First-principles data

Compound & Space group & Method & Formation energy [eV/atom] \\
\hline
Be$_2$F$_8$KTl & #12 & r2SCAN meta-GGA & -2.92 \\
AcF$_7$Ge & #11 & r2SCAN meta-GGA & -3.52 \\
Ca2RhP & R3m & r²SCAN+rVV10 & -0.87 \\
CuH4P2O6 & P21/c & r2SCAN meta-GGA & -1.39 \\
La$_2$N$_6$PuU & #14 & r2SCAN meta-GGA & -1.49 \\
KLuS2 & P63/mmc & r²SCAN+rVV10 & -2.15 \\
Ca$_2$Ir$_3$Zn & #166 & r2SCAN meta-GGA & -0.49 \\
C$_{13}$H$_{14}$O$_2$S$_2$ & #2 & r²SCAN+rVV10 & -0.12 \\
PtSiTa & #62 & r2SCAN meta-GGA & -0.76 \\
FeHfO$_6$Tl$_2$ & #146 & r²SCAN+U & -1.84 \\
La$_4$SSb$_2$Te & #74 & r²SCAN+rVV10 & -1.81 \\
BiMoNaO$_8$S & #82 & r2SCAN meta-GGA & -1.83 \\
SrIr4In2Ge4 & I-42m & r2SCAN meta-GGA & -0.55 \\
Cu$_2$Mg$_2$P$_4$Sr$_3$ & #164 & r2SCAN meta-GGA & -1.04 \\
Pt2InS3 & P-3m1 & r2SCAN meta-GGA & -0.53 \\
CuHfMoZr & #216 & r2SCAN meta-GGA & -0.07 \\
Ce$_2$ILaO$_4$ & #123 & r²SCAN+U & -3.52 \\
AsCuSe$_3$Sr & #11 & r2SCAN meta-GGA & -0.81 \\
Rh6PdPt5 & Immm & r2SCAN meta-GGA & 0.00 \\
GaMgZn & #187 & r2SCAN meta-GGA & -0.11 \\
Ga$_2$OY$_4$ & #139 & r2SCAN meta-GGA & -1.32 \\
Ca8PdN4 & F-43m & r2SCAN meta-GGA & -0.80 \\
Ba$_2$K$_2$S$_6$U & #12 & r²SCAN+rVV10 & -1.81 \\
Pd3Au4Bi & I4/mmm & r2SCAN meta-GGA & -0.08 \\
C$_8$H$_{16}$Cu$_4$I$_4$S$_4$ & #85 & r²SCAN+rVV10 & -0.16 \\
half-Heusler lanthanum platinum bismuthide & #216 & r²SCAN+rVV10 & -1.15 \\
Ca2AuIn7 & P-4m2 & r2SCAN meta-GGA & -0.36 \\
Ga$_3$Ge$_2$IrScY$_2$ & #38 & r2SCAN meta-GGA & -0.88 \\
YbSbI6 & C2 & r²SCAN+rVV10 & -0.89 \\
Al$_2$BaGe$_2$O$_8$ & #14 & r2SCAN meta-GGA & -2.69 \\
NbRhSe4 & Pmn21 & r²SCAN+rVV10 & -0.79 \\
Cr2NiPd8 & C2/m & r2SCAN meta-GGA & -0.09 \\